First-principles data

[r2SCAN+rVV10] aminated m-HfO2(001) with 3.8 bridging NH2 and 3.8 bridging OH per nm², etch step *Hf + *OH + HI(g) → *Hf-I + H2O(g) (HI turning OH into H2O), surface unit cell of 1.06 nm² (remark: the surface is metastable, as it has a lower form): Bader charge on the reacting O atom in the transition state = -1.30 e, Bader charge on the reacting I atom in the transition state = -0.41 e, Bader charge on the reacting H atom in the transition state = 0.29 e
[r2SCAN+rVV10] dried a-SiO2 with strained, exposed Si sites and 1.4 free OH/nm², reaction aniline → NHPh* + H* (by N-H scission, opening one of the surface's Si-O bonds), 1.45 nm² surface unit cell (remark: one patch of a glass that a learned potential made; the slab has a lower form): Bader charge on the reacting O atom in the transition state = -1.57 e, Bader charge on the reacting Si atom in the transition state = 3.29 e, Bader charge on the reacting N atom in the transition state = -1.44 e, Bader charge on the reacting H atom in the transition state = 0.56 e
[r2SCAN+rVV10] a-Al2O3 with a surface OH coverage of 7.2 per nm², reaction O-[C4H12NSi]* + Mo(NMe2)4 → O-Mo(NMe2)3* + [C4H12NSi]NMe2 (Mo(NMe2)4 = tetrakis(dimethylamido)molybdenum) at a full inhibitor layer of bis(dimethylamino)dimethylsilane (bound by SiMe2(NMe2)2 + H* → SiC4H12N* + C2H7N; 1.8 per nm²), 1.11 nm² surface unit cell (remark: an unconfirmed saddle; its electronic state is in doubt; one patch of a glass that a learned potential made; the slab has a lower form): Bader charge on the reacting O atom in the transition state = -1.55 e, Bader charge on the reacting Si atom in the transition state = 3.03 e, Bader charge on the reacting Mo atom in the transition state = 1.94 e, Bader charge on the reacting N atom in the transition state = -1.42 e